| formula | space group | case | method | remark | result |
|---|---|---|---|---|---|
| AgMo | R$\bar{3}$m, rhombohedral | lattice fixed to that of MoCu | GGA-PBEsol | - | average nearest-neighbor distance 2.640 angstrom; average distance from the Ag site to its 12 nearest neighbors 2.681 angstrom |
| AlPtTa$_{6}$ | Pm$\bar{3}$, cubic | lattice fixed to that of Mo$_{6}$PtAl | GGA-PBEsol | - | average nearest-neighbor distance 2.539 angstrom; average distance from the Ta site to its 14 nearest neighbors 2.871 angstrom |
| SnGe$_{2}$N$_{4}$ | Imma, orthorhombic | (001) plane strained biaxially by +1.5%, remaining dimensions unchanged | GGA-PBE | - | average nearest-neighbor distance 2.003 angstrom; shortest Sn–neighbor distance in the first coordination shell 2.165 angstrom; longest Sn–neighbour distance in the first coordination sphere 2.171 angstrom |
| copper monosulfide (CuS) | P4$_{2}$/mmc, tetragonal | uniaxial ε_[110] = +1%, ε$_{⊥}$ = 0 | GGA-PBE | - | average nearest-neighbor distance 2.311 angstrom; shortest Cu–neighbor distance in the first coordination shell 2.311 angstrom; longest Cu–neighbour distance in the first coordination sphere 2.311 angstrom |
| Bi$_{2}$Mg$_{2}$Ca | P$\bar{3}$m1, trigonal | lattice fixed to that of CaMg$_{2}$Sb$_{2}$ | GGA-PBE | - | average nearest-neighbor distance 2.966 angstrom; average distance from the Bi site to its 7 nearest neighbors 3.056 angstrom |
| ordered TiSe$_{0.5}$Te$_{1.5}$ | - | two-dimensional (2D) nanosheet, lattice fixed to that of Mo$_{2}$SeTe$_{3}$ | GGA-PBE | - | average nearest-neighbor distance 2.642 angstrom; distance between the outermost atomic planes 3.833 angstrom; average distance from the Ti site to its 6 nearest neighbors 2.717 angstrom |
| ordered GaAs$_{0.75}$Sb$_{0.25}$ | Cm, monoclinic | (001) plane strained biaxially by +1.5%, remaining dimensions unchanged | GGA-PBEsol | - | average nearest-neighbor distance 2.493 angstrom; shortest As–neighbor distance in the first coordination shell 2.449 angstrom; longest As–neighbour distance in the first coordination sphere 2.514 angstrom |
| ordered Ga$_{1.5}$Al$_{0.5}$O$_{3}$ | Cm, monoclinic | uniaxial ε_[010] = -3.6%, ε$_{⊥}$ = 0 | GGA-PBE | - | average nearest-neighbor distance 1.837 angstrom; shortest Al–neighbor distance in the first coordination shell 1.775 angstrom; longest Al–neighbour distance in the first coordination sphere 1.812 angstrom |
| ordered Hf$_{0.75}$Zr$_{0.25}$O$_{2}$ | Amm2, orthorhombic | +3.6% shear, axes [010] and [100] | GGA-PBE | - | average nearest-neighbor distance 2.073 angstrom; shortest O–neighbor distance in the first coordination shell 2.070 angstrom; longest O–neighbour distance in the first coordination sphere 2.081 angstrom |
| ferrous bromide (FeBr$_{2}$) | - | two-dimensional (2D) nanosheet, lattice fixed to that of FeCl$_{2}$ | GGA-PBE | - | average nearest-neighbor distance 2.583 angstrom; distance between the outermost atomic planes 3.175 angstrom; average distance from the Br site to its 3 nearest neighbors 2.583 angstrom |
| TaSiC$_{2}$ | Pm, monoclinic | (001) plane strained biaxially by +2%, remaining dimensions unchanged | DFT-LDA | - | average nearest-neighbor distance 1.943 angstrom; shortest Si–neighbor distance in the first coordination shell 1.871 angstrom; longest Si–neighbour distance in the first coordination sphere 2.017 angstrom |
| Ni$_{2}$Co$_{3}$Si$_{10}$ | Immm, orthorhombic | (001) plane strained biaxially by +2%, remaining dimensions unchanged | r²SCAN | - | average nearest-neighbor distance 2.309 angstrom; shortest Ni–neighbor distance in the first coordination shell 2.345 angstrom; longest Ni–neighbour distance in the first coordination sphere 2.383 angstrom |
| Al$_{5}$Ni$_{2}$ | R$\bar{3}$m, rhombohedral | (0001) plane strained biaxially by +1.6%, remaining dimensions unchanged | DFT-LDA | - | average nearest-neighbor distance 2.485 angstrom; shortest Ni–neighbor distance in the first coordination shell 2.424 angstrom; longest Ni–neighbour distance in the first coordination sphere 2.442 angstrom |
| PtZrSe$_{4}$ | P2/m, monoclinic | lattice fixed to that of TiPtSe$_{4}$ | PBE+D3(BJ) | - | average nearest-neighbor distance 2.571 angstrom; average distance from the Zr site to its 6 nearest neighbors 2.657 angstrom |
| NbAsI | Cm, monoclinic | uniaxial ε_[100] = -4.5%, ε$_{⊥}$ = 0 | GGA-PBE | - | average nearest-neighbor distance 2.610 angstrom; shortest Nb–neighbor distance in the first coordination shell 2.441 angstrom; longest Nb–neighbour distance in the first coordination sphere 3.084 angstrom |
| BiSbTe$_{3}$ | - | two-dimensional (2D) nanosheet, both in-plane lattice constants changed by +1.5% | GGA-PBEsol | - | average nearest-neighbor distance 3.047 angstrom; distance between the outermost atomic planes 7.308 angstrom; shortest Te–neighbor distance in the first coordination shell 2.997 angstrom; longest Te–neighbour distance in the first coordination sphere 3.229 angstrom |
| HfTi$_{2}$O$_{5}$ | Cm, monoclinic | (001) plane strained biaxially by +2.4%, remaining dimensions unchanged | GGA-PBEsol | - | average nearest-neighbor distance 1.998 angstrom; shortest O–neighbor distance in the first coordination shell 1.842 angstrom; longest O–neighbour distance in the first coordination sphere 2.233 angstrom |
| ordered Cd$_{0.5}$Zn$_{0.5}$O | Cmmm, orthorhombic | lattice fixed to that of MgZnO$_{2}$ | r²SCAN | - | average nearest-neighbor distance 1.908 angstrom; average distance from the Cd site to its 4 nearest neighbors 2.080 angstrom |
| RbCs$_{2}$F$_{3}$ | I4/mmm, tetragonal | (110) plane strained biaxially by +2.4%, remaining dimensions unchanged | GGA-PBE | - | average nearest-neighbor distance 2.963 angstrom; shortest Rb–neighbor distance in the first coordination shell 2.920 angstrom; longest Rb–neighbour distance in the first coordination sphere 3.078 angstrom |
| ReMoS$_{2}$Te$_{2}$ | Imm2, orthorhombic | (010) plane strained biaxially by +2%, remaining dimensions unchanged | r²SCAN | - | average nearest-neighbor distance 2.507 angstrom; shortest Re–neighbor distance in the first coordination shell 2.344 angstrom; longest Re–neighbour distance in the first coordination sphere 2.354 angstrom |
| molybdenum(VI) oxide (MoO$_{3}$) | - | two-dimensional (2D) nanosheet, both in-plane lattice constants changed by +0.75% | GGA-PBEsol | - | average nearest-neighbor distance 1.762 angstrom; distance between the outermost atomic planes 6.225 angstrom; shortest O–neighbor distance in the first coordination shell 1.672 angstrom; longest O–neighbour distance in the first coordination sphere 1.940 angstrom |
| Al$_{2}$NiCo | Cmmm, orthorhombic | (001) plane strained biaxially by +1%, remaining dimensions unchanged | GGA-PBEsol | - | average nearest-neighbor distance 2.474 angstrom; shortest Al–neighbor distance in the first coordination shell 2.468 angstrom; longest Al–neighbour distance in the first coordination sphere 2.941 angstrom |
| ZrCoO$_{3}$ | R3c, rhombohedral | lattice fixed to that of MnZrO$_{3}$ | GGA-PBE | doubtful | average nearest-neighbor distance 2.082 angstrom; average distance from the Co site to its 6 nearest neighbors 2.198 angstrom |
| cobalt(II) chromate (CoCrO$_{4}$) | Pnma, orthorhombic | +3% shear, axes [001] and [100] | GGA-PBEsol | - | average nearest-neighbor distance 1.706 angstrom; shortest Cr–neighbor distance in the first coordination shell 1.639 angstrom; longest Cr–neighbour distance in the first coordination sphere 1.729 angstrom |